Simulation summary

Formula & Case & Functional & Remark & Result \\
\hline
adsorbate-free Rh(111) & reaction C5H5* → C5H4* + H* (ligand's decomposition on a metal; following CpH → C5H5* + H), A = 0.99 nm² per surface cell & transition-state theory on rev-vdW-DF2//r²SCAN+rVV10 & its electronic state is in doubt; r2SCAN+rVV10's magnetism here may be an artefact & log10 of the rate coefficient for crossing the barrier, in s⁻¹, at 100 °C -0.1; log10 of the rate coefficient for crossing the barrier, in s⁻¹, at 200 °C 2.7; log10 of the rate coefficient for crossing the barrier, in s⁻¹, at 300 °C 4.6; log10 of the rate coefficient for crossing the barrier, in s⁻¹, at 400 °C 5.9 \\
otherwise clean 2×1-reconstructed Si(001) with one Ge atom at the closest like top site that shares no bond with the site & reaction H* + H* → H2(g) (recombinative desorption) at neighbouring atoms of two dimers in one row (Si-H and Si-H), A = 2.36 nm² per surface cell & transition-state theory on r²SCAN+rVV10 & this method missed its lab check on barriers; a bare dimer is flat rather than buckled in some state & log10 of the rate coefficient for crossing the barrier, in s⁻¹, at 400 °C -2.5; log10 of the rate coefficient for crossing the barrier, in s⁻¹, at 600 °C 1.3; log10 of the rate coefficient for crossing the barrier, in s⁻¹, at 800 °C 3.7; log10 of the rate coefficient for crossing the barrier, in s⁻¹, at 1000 °C 5.3 \\
bare ($\bar{1}$11) surface of monoclinic HfO$_{2}$ & ligand transfer O* + NbCl5 → O-NbCl4* + Cl*, which hands Cl to a top Hf atom (originally bonded to 6 O), surface area of 1.31 nm² per cell & transition-state theory on rev-vdW-DF2//r²SCAN+rVV10 & not checked against measurements; a higher saddle may lie on the way & log10(k/s⁻¹) from the adsorbed state at 150 °C 7.7; log10(k/s⁻¹) from the adsorbed state at 250 °C 8.6; log10(k/s⁻¹) from the adsorbed state at 350 °C 9.2 \\
Si(001)-(2×1), bare except at the reaction site & reaction AsH* → As* + H* (decomposition of an adsorbed fragment; the group's H moves to a surface Si atom that is two bonds from its site) bridging the two atoms of one dimer (Si and Si), A = 2.36 nm² per surface cell & transition-state theory on r²SCAN+rVV10 & this method missed its lab check on barriers; a spin crossing wasn't calculated; the path was followed in a higher electronic state & log10 of the rate coefficient for crossing the barrier, in s⁻¹, at 400 °C 7.5; log10 of the rate coefficient for crossing the barrier, in s⁻¹, at 600 °C 8.7; log10 of the rate coefficient for crossing the barrier, in s⁻¹, at 800 °C 9.5; log10 of the rate coefficient for crossing the barrier, in s⁻¹, at 1000 °C 10.0 \\
clean GaN(0001) with N adatoms, strained by +3.0% in its plane & reaction 2 N (adatoms) → N2(g) (desorption of a group V dimer) at two adatoms in neighbouring hollows (bare N and bare N), not counting the cost of moving one adatom there from the 2×2 pattern, 1.11 nm² cell & transition-state theory on rev-vdW-DF2//r²SCAN+rVV10 & not checked against measurements; a spin crossing wasn't calculated; the surface rearranged as it relaxed & log10 of the rate coefficient for crossing the barrier, in s⁻¹, at 700 °C 1.4; log10 of the rate coefficient for crossing the barrier, in s⁻¹, at 900 °C 3.5; log10 of the rate coefficient for crossing the barrier, in s⁻¹, at 1100 °C 5.0 \\
Ge(001)-(2×1), bare except at the reaction site & reaction SiH2* → Si* + H2(g) (elimination from an adsorbed fragment; the group's H leaves with one of its own H atoms) bridging neighbouring atoms of two dimers in one row (Ge and Ge), A = 2.56 nm² per surface cell & transition-state theory on HSE06-D3(BJ)//r²SCAN+rVV10 & not checked against measurements & log10 of the rate coefficient for crossing the barrier, in s⁻¹, at 300 °C -2.8; log10 of the rate coefficient for crossing the barrier, in s⁻¹, at 400 °C -0.4; log10 of the rate coefficient for crossing the barrier, in s⁻¹, at 500 °C 1.4 \\
otherwise adsorbate-free In$_{0.25}$Ga$_{0.75}$N(10$\bar{1}$0) surface & reaction CH3* + H* → CH4(g) (recombinative desorption) at two bonded surface atoms (Ga-CH3 and N-H), A = 1.39 nm² per surface cell & transition-state theory on RPBE//r²SCAN+rVV10 & r2SCAN+rVV10 missed its lab check on barriers; one random arrangement of the alloy & log10 of the rate coefficient for crossing the barrier, in s⁻¹, at 700 °C 1.5; log10 of the rate coefficient for crossing the barrier, in s⁻¹, at 900 °C 3.5; log10 of the rate coefficient for crossing the barrier, in s⁻¹, at 1100 °C 4.9 \\
α-cristobalite SiO2(101) with 4.9 single silanols per nm² & etch step (*O)2ZrF2 + HF(g) → (*O)ZrF3···*OH (HF adding across the Zr-O back bond; once the site has reacted with 1 HF; Zr in place of the reacting Si atom; the site also has a dative bond to *OH), 1.63 nm² cell & transition-state theory on r²SCAN+rVV10 & this method missed its lab check on barriers & log10(k/s⁻¹) from the adsorbed state at 25 °C 10.3; log10(k/s⁻¹) from the adsorbed state at 250 °C 11.5; log10(k/s⁻¹) from the adsorbed state at 600 °C 12.2 \\
stepped (000$\bar{1}$) surface of 4H-SiC (bilayer step height), all other surface sites capped by H & reaction CH3* + H* → CH4(g) (recombinative desorption) at an atom of a step's edge and a top atom bonded to it (Si-CH3 and C-H), A = 2.62 nm² per surface cell & transition-state theory on r²SCAN+rVV10 & this method missed its lab check on barriers & log10 of the rate coefficient for crossing the barrier, in s⁻¹, at 1100 °C 1.6; log10 of the rate coefficient for crossing the barrier, in s⁻¹, at 1350 °C 3.4; log10 of the rate coefficient for crossing the barrier, in s⁻¹, at 1600 °C 4.8 \\
a-Al$_{2}$O$_{3}$ with 7.2 F atoms/nm² & etch step *AlF + HF(g) → *AlF-F + H (on 1 O) (HF splitting its H-F bond), at a site with one Al that starts bonded to F at 1.78, O at 1.80, O at 1.88, O at 1.88 and O at 1.88 Å, 1.11 nm² cell & transition-state theory on HSE06-D3(BJ)//r²SCAN+rVV10 & not checked against measurements; a lower path may exist; a surface atom is also pulled from its site; one patch of a glass that a learned potential made; one site of one small amorphous model; the surface is metastable, as it has a lower form & log10(k/s⁻¹) for barrier crossing from the adsorbed state at 25 °C 6.2; log10(k/s⁻¹) for barrier crossing from the adsorbed state at 250 °C 9.2; log10(k/s⁻¹) for barrier crossing from the adsorbed state at 600 °C 10.8 \\
otherwise clean Si$_{0.75}$Ge$_{0.25}$(001)-2×1 with its in-plane lattice constant fixed to that of Si (strain −1.0%) & reaction Cl* + H* → HCl(g) (recombinative desorption) at neighbouring atoms of two dimers in one row (Si-Cl and Si-H), A = 2.36 nm² per surface cell & transition-state theory on HSE06-D3(BJ)//r²SCAN+rVV10 & r2SCAN+rVV10 missed its lab check on barriers; one random arrangement of the alloy; the products lie above the transition state; the saddle may be that of another motion & log10 of the rate coefficient for crossing the barrier, in s⁻¹, at 400 °C -2.1; log10 of the rate coefficient for crossing the barrier, in s⁻¹, at 600 °C 1.7; log10 of the rate coefficient for crossing the barrier, in s⁻¹, at 800 °C 4.1; log10 of the rate coefficient for crossing the barrier, in s⁻¹, at 1000 °C 5.8 \\
RuAl(110) with 1.0 Cl per nm² on its terrace & etch step *AlCl + *Cl → AlCl2(g) (the Al is an adatom, and takes Cl from the terrace), 1.00 nm² cell & transition-state theory on r²SCAN+rVV10 & not checked against measurements; a higher saddle may lie on the way; r2SCAN+rVV10's magnetism here may be an artefact; the products lie above the transition state & log10 of the rate coefficient for barrier crossing in s⁻¹ at 25 °C 4.2; log10 of the rate coefficient for barrier crossing in s⁻¹ at 250 °C 7.7; log10 of the rate coefficient for barrier crossing in s⁻¹ at 600 °C 9.6 \\
clean GaN(11$\bar{2}$0) surface & reaction Be (adatom) + Ga (top layer) → Be (top layer) + Ga (adatom) (an adatom's exchange into the top layer), A = 1.14 nm² per surface cell & transition-state theory on ωB97M-V//r²SCAN+rVV10 & not checked against measurements & log10 of the rate coefficient for crossing the barrier, in s⁻¹, at 700 °C 9.1; log10 of the rate coefficient for crossing the barrier, in s⁻¹, at 900 °C 9.8; log10 of the rate coefficient for crossing the barrier, in s⁻¹, at 1100 °C 10.3 \\
OH-covered wurtzite ZnO(0001) with 5.6 bridging OH groups per nm² & reaction O-H* + Sn(tBu)(NMe2)3 → O-Sn(tBu)(NMe2)2* + HNMe2 (first ligand exchange), A = 1.08 nm² per surface cell & transition-state theory on HSE06-D3(BJ)//r²SCAN+rVV10 & r2SCAN+rVV10 missed its lab check on barriers; the polar slab has an unscreened field & log10(k/s⁻¹) from the adsorbed state at 100 °C 11.7; log10(k/s⁻¹) from the adsorbed state at 200 °C 12.0; log10(k/s⁻¹) from the adsorbed state at 300 °C 12.1; log10(k/s⁻¹) from the adsorbed state at 400 °C 12.2 \\
Ti(0001) with 5.1×10¹⁴ Cl/cm² on its terrace & etch step *TiCl3 + *Cl → TiCl4(g) (the Ti is an adatom, and takes Cl from the terrace), surface area of 1.19 nm² per cell & transition-state theory on rev-vdW-DF2//r²SCAN+rVV10 & not checked against measurements; its electronic state is in doubt; r2SCAN+rVV10's magnetism here may be an artefact; the products lie above the transition state & log10 of the rate coefficient for barrier crossing in s⁻¹ at 25 °C 4.9; log10 of the rate coefficient for barrier crossing in s⁻¹ at 250 °C 8.4; log10 of the rate coefficient for barrier crossing in s⁻¹ at 600 °C 10.3 \\
hydroxylated β-Ga$_{2}$O$_{3}$(010) with 5.8 terminal and 5.8 bridging OH/nm² & reaction O-H* + InCp → O-In* + CpH (first ligand exchange), A = 1.37 nm² per surface cell & transition-state theory on rev-vdW-DF2//r²SCAN+rVV10 & r2SCAN+rVV10 missed its lab check on barriers & log10(k/s⁻¹) from the adsorbed state at 300 °C 8.6; log10(k/s⁻¹) from the adsorbed state at 400 °C 9.2 \\
clean Si(001)-2×1 & reaction Ga (adatom) + Si (top layer) → Ga (top layer) + Si (adatom) (an adatom's exchange into the top layer), 2.36 nm² cell & transition-state theory on r²SCAN+rVV10 & not checked against measurements; a bare dimer is flat rather than buckled in some state & log10 of the rate coefficient for crossing the barrier, in s⁻¹, at 400 °C 2.8; log10 of the rate coefficient for crossing the barrier, in s⁻¹, at 600 °C 5.1; log10 of the rate coefficient for crossing the barrier, in s⁻¹, at 800 °C 6.5; log10 of the rate coefficient for crossing the barrier, in s⁻¹, at 1000 °C 7.5 \\
uncovered InAs(110) surface & reaction MoO2Cl2 → MoO2Cl* + Cl* (dissociative adsorption), A = 1.57 nm² per surface cell & transition-state theory on rev-vdW-DF2//r²SCAN+rVV10 & r2SCAN+rVV10 missed its lab check on barriers & log10(k/s⁻¹) from the adsorbed state at 100 °C 9.8; log10(k/s⁻¹) from the adsorbed state at 200 °C 10.3; log10(k/s⁻¹) from the adsorbed state at 300 °C 10.7; log10(k/s⁻¹) from the adsorbed state at 400 °C 11.0 \\
clean Si(001)-2×1, strained by +3.0% in its plane & reaction Sb (second layer) + Si (top layer) → Sb (top layer) + Si (second layer) (direct exchange between the top two layers; the two bonded atoms swap places directly, with no adatom or vacancy to help), 2.51 nm² cell & transition-state theory on RPBE//r²SCAN+rVV10 & not checked against measurements; a bare dimer is flat rather than buckled in some state; its electronic state is in doubt; on this stretched face a flat dimer may be lower & log10 of the rate coefficient for crossing the barrier, in s⁻¹, at 400 °C 7.0; log10 of the rate coefficient for crossing the barrier, in s⁻¹, at 600 °C 8.4; log10 of the rate coefficient for crossing the barrier, in s⁻¹, at 800 °C 9.3; log10 of the rate coefficient for crossing the barrier, in s⁻¹, at 1000 °C 9.9 \\
AlN(10$\bar{1}$0), outermost Al atoms each bonded to one NH$_{2}$, outermost N atoms each bonded to one H & reaction N-AlMe(OiPr)* + H → N-Al(OiPr)* + CH4 (ligand's removal by a hydrogen atom; following N-H* + AlMe2(OiPr) → N-AlMe(OiPr)* + CH4; the grafted Al is bonded to one N and one NH2 of the surface), A = 0.93 nm² per surface cell & transition-state theory on rev-vdW-DF2//r²SCAN+rVV10 & not checked against measurements & log10(k/s⁻¹) from the adsorbed state at 300 °C 5.5; log10(k/s⁻¹) from the adsorbed state at 400 °C 6.6 \\
adsorbate-free Si(001)-(2×1) strained biaxially by −1.5% in the surface plane & reaction S (adatom) + Si (top layer) → S (top layer) + Si (adatom) (an adatom's exchange into the top layer), A = 2.29 nm² per surface cell & transition-state theory on rev-vdW-DF2//r²SCAN+rVV10 & not checked against measurements; a bare dimer is flat rather than buckled in some state & log10 of the rate coefficient for crossing the barrier, in s⁻¹, at 400 °C 3.2; log10 of the rate coefficient for crossing the barrier, in s⁻¹, at 600 °C 5.4; log10 of the rate coefficient for crossing the barrier, in s⁻¹, at 800 °C 6.9; log10 of the rate coefficient for crossing the barrier, in s⁻¹, at 1000 °C 7.9 \\
otherwise H-terminated GaN(0001) with one In atom substituted at the nearest equivalent top-layer site not bonded to the reaction site & reaction CH3* + H* → CH4(g) (recombinative desorption) at two neighbouring top atoms (Ga-CH3 and Ga-H), three-quarters of the surface atoms H-terminated, A = 1.05 nm² per cell & transition-state theory on r²SCAN+rVV10 & this method missed its lab check on barriers & log10 of the rate coefficient for crossing the barrier, in s⁻¹, at 700 °C 0.0; log10 of the rate coefficient for crossing the barrier, in s⁻¹, at 900 °C 2.2; log10 of the rate coefficient for crossing the barrier, in s⁻¹, at 1100 °C 3.8 \\
otherwise H-passivated Si(001)-2×1 surface & reaction Ge2H6(g) → GeH3* + GeH3* (dissociative adsorption; GeH3 goes to the Si atom and GeH3 to the P atom) at the two atoms of one dimer (bare Si and bare P), A = 2.36 nm² per surface cell & transition-state theory on HSE06-D3(BJ)//r²SCAN+rVV10 with a ωB97M-V cluster correction & r2SCAN+rVV10 missed its lab check on barriers & log10(k/s⁻¹) from the adsorbed state at 800 °C 9.1; log10(k/s⁻¹) from the adsorbed state at 1000 °C 9.7 \\
otherwise clean Si(001)-2×1, with one Sn atom in the nearest like top site that isn't bonded to the site & reaction H* + H* → H2(g) (recombinative desorption) at neighbouring atoms of two dimers in one row (Si-H and Si-H), 2.36 nm² cell & transition-state theory on r²SCAN+rVV10 & this method missed its lab check on barriers; a bare dimer is flat rather than buckled in some state & log10 of the rate coefficient for crossing the barrier, in s⁻¹, at 400 °C -2.4; log10 of the rate coefficient for crossing the barrier, in s⁻¹, at 600 °C 1.4; log10 of the rate coefficient for crossing the barrier, in s⁻¹, at 800 °C 3.8; log10 of the rate coefficient for crossing the barrier, in s⁻¹, at 1000 °C 5.4 \\
adsorbate-free Si(001)-(2×1) strained biaxially by −1.5% in the surface plane & reaction Al (second layer) + Si (top layer) → Al (top layer) + Si (second layer) (direct exchange between the top two layers; the two bonded atoms swap places directly, with no adatom or vacancy to help), A = 2.29 nm² per surface cell & transition-state theory on HSE06-D3(BJ)//r²SCAN+rVV10 & not checked against measurements; its electronic state is in doubt; the reference surface relaxed to a lower form & log10 of the rate coefficient for crossing the barrier, in s⁻¹, at 400 °C 2.9; log10 of the rate coefficient for crossing the barrier, in s⁻¹, at 600 °C 5.4; log10 of the rate coefficient for crossing the barrier, in s⁻¹, at 800 °C 7.0; log10 of the rate coefficient for crossing the barrier, in s⁻¹, at 1000 °C 8.0 \\
otherwise clean InP(001)-2×4 with mixed dimers & reaction CH3* + H* → CH4(g) (recombinative desorption) at the two atoms of one dimer (In-CH3 and P-H), 2.77 nm² cell & transition-state theory on HSE06-D3(BJ)//r²SCAN+rVV10 & r2SCAN+rVV10 missed its lab check on barriers & log10 of the rate coefficient for crossing the barrier, in s⁻¹, at 400 °C 1.1; log10 of the rate coefficient for crossing the barrier, in s⁻¹, at 550 °C 3.2; log10 of the rate coefficient for crossing the barrier, in s⁻¹, at 700 °C 4.7 \\
Ir(111) with 8.8×10¹⁴ O/cm² on its terrace & etch step *IrO + *O → IrO2(g) (the Ir is an adatom, and takes O from the terrace), surface area of 1.02 nm² per cell & transition-state theory on rev-vdW-DF2//r²SCAN+rVV10 & not checked against measurements; a higher saddle may lie on the way; the products lie above the transition state & log10 of the rate coefficient for barrier crossing in s⁻¹ at 25 °C 9.2; log10 of the rate coefficient for barrier crossing in s⁻¹ at 250 °C 10.7; log10 of the rate coefficient for barrier crossing in s⁻¹ at 600 °C 11.6 \\
clean Ge(001) 2×1 & reaction Bi (adatom) + Ge (top layer) → Bi (top layer) + Ge (adatom) (an adatom's exchange into the top layer), A = 2.56 nm² per surface cell & transition-state theory on HSE06-D3(BJ)//r²SCAN+rVV10 & not checked against measurements & log10 of the rate coefficient for crossing the barrier, in s⁻¹, at 300 °C 6.4; log10 of the rate coefficient for crossing the barrier, in s⁻¹, at 400 °C 7.3; log10 of the rate coefficient for crossing the barrier, in s⁻¹, at 500 °C 8.0 \\